First-principles data

According to SCAN, W3IrPt2 in P4/mmm (on the lattice of Nb3IrPt2) has a N(E) within ~0.2 eV of EF of 0.679 states/eV per atom.

At the PET-OMAD-S (machine-learned potential) level, Hg3Cd3Se2S4 in Cm, no. 8 shows a cell volume per atom of 26.1 A^3/atom.

According to HSE06, ReTi2V9 in Cmmm, no. 65 ((010) biaxial strain, ε = +2%) has a cell volume per atom of 13.9 A^3/atom.

According to CHGNet 0.3.0 (machine-learned potential), ordered Zr0.5Hf0.5C in R3m, no. 160 (remark: without LO-TO splitting) has a highest optical phonon frequency at Γ of 542 1/cm.

At the r2SCAN level, RhPd3 in Pm-3m, no. 221 shows a cell volume per atom of 14.6 A^3/atom.

According to PBEsol, Pd2PtMg in P4/mmm, no. 123 (remark: without LO-TO splitting) has a highest optical phonon frequency at Γ of 273 1/cm.

According to rVV10, PtSSe in P3m1 has a min. optical phonon freq. at Γ (imag. as negative) of 24.85 1/cm.

At the PBEsol+DMFT level, Al5CoY in P4/mmm, no. 123 (uniaxial [100] strain of +3%) shows a long-time d-shell moment in the paramagnet (maximum over sites) of 0.036 Bohr magnetons, a max. d-shell μ_inst of 1.329 Bohr magnetons and a quasiparticle mass enhancement of 1.097.

According to GFN1-xTB (tight binding), ordered Sn0.125Si0.875 in R3, no. 146 ((0001) biaxial strain, ε = +4.5%) has a cell volume per atom of 21.8 A^3/atom.

According to MGGAC, ordered In0.25Ga0.5Al0.25Sb in R3m, no. 160 has a theoretical direct gap Eg,dir of 1.110 eV.

At the AM05 level, ZnCa in Pm-3m, no. 221 shows a cell volume per atom of 23.9 A^3/atom.

At the SevenNet-l3i5 (machine-learned potential) level, Al2NP in R3m shows a compression modulus of 99 GPa.

According to PBEsol+SOC, MnInP in P4/nmm, no. 129 (lattice parameters set to MgMnP values) has a magnetic moment of 0.29 Bohr magnetons per atom.

At the HSE06 level, GaCu2BTe3Se in P1, no. 1 shows a max. Γ phonon freq. (computed cell) of 533.8 1/cm and a mixing enthalpy with respect to I-4 Cu2GaBSe4 and I-4 Cu2GaBTe4 of 13.49 meV atom⁻¹.

According to LDA, ordered RbCaP0.5As0.5 in P4mm, no. 99 has a mh* (harmonic average over directions) of 0.930 m0.

At the HSE12 level, Al2GaNAs2 in Cm, no. 8 shows a cell volume per atom of 18.6 A^3/atom.

According to M06-SX, ordered Ga0.6Al0.4As0.2Sb0.8 in Imm2, no. 44 has a theoretical direct gap Eg,dir of 1.050 eV.

According to HSE06, ordered In0.8Ga0.2As in I-4, no. 82 has a theoretical direct gap Eg,dir of 0.527 eV and a mh* (harmonic average over directions) of 0.077 m0. In experiments on In0.8Ga0.2As (alloy, F-43m), the band gap is 0.51 eV (film, 300 K, direct; epitaxial single crystal on (100) GaAs, n = 1e17-1e18 cm-3, electroreflectance).

According to PET-OMAD-S (machine-learned potential), ordered In0.5Ga0.5Te0.5S2.5 in P1, no. 1 has a heat of formation of -0.31 eV atom⁻¹.

According to r2SCAN, AlCu2BSe4 in I-4, no. 82 has a mh* (harmonic average over directions) of 0.496 m0.

At the HSE06 level, Ti3CuN in P63/mmc (remark: doubtful: it includes the strain energy of another functional's geometry) shows a heat of formation of -0.73 eV atom⁻¹.

According to DD-RSH-CAM, 8H-ZnS ((11-20) biaxial strain, ε = -0.8%) has a theoretical E_gap of 4.10 eV. When unstrained ZnS (8H, P63mc) is measured, the band gap is 3.83 eV.

According to r2SCAN, ZnAuTa2 in P4/mmm, no. 123 (remark: doubtful) has a resistivity ρ at 300 K of 17.4 micro-ohm cm.

According to TM, AuSnSb2 in Cmmm (at 1 GPa) has a N(E) within ~0.2 eV of EF of 0.438 states/eV per atom and a Fermi velocity averaged over the Fermi surface of 9.439 10⁵ m/s.

According to r2SCAN+rVV10, Lu2NiZn in Fm-3m has a cell volume per atom of 18.8 A^3/atom.

At the PET-OMat-S (machine-learned potential) level, ordered Mg0.5Zn0.5Se in P-4m2, no. 115 (under an applied pressure of 3 GPa) shows a cell volume per atom of 24.0 A^3/atom.

At the PBEsol level, ZnBeS2 in P-4m2, no. 115 ((001) biaxial strain, ε = +3%) (remark: without LO-TO splitting) shows a highest optical phonon frequency at Γ of 539 1/cm.

According to vdW-DF-cx, K4HCl2Br in P2/m has a cell volume per atom of 31.0 A^3/atom.

According to r2SCAN, InAl4Sb5 in I-4 has a heat of formation of -0.26 eV atom⁻¹.

According to HSE06, Zr3IrCu2Zn3 in P-62m has a heat of formation of -0.35 eV atom⁻¹.

At the EAM (force field) level, CuZrMg2 in P4/mmm, no. 123 shows a single-crystal elastic constant C44 of 56.78 GPa, a ν_VRH of 0.354, a longitudinal sound velocity vl (polycrystalline) of 5.635 km/s, a S-wave velocity of the polycrystalline material of 2.680 km/s and a Debye temperature ΘD from the average sound velocity of 335.2 K.

According to SevenNet-0 (machine-learned potential), ordered Cs0.5Rb0.5HCl2 in I422, no. 97 (remark: without LO-TO splitting) has a highest optical phonon frequency at Γ of 799 1/cm.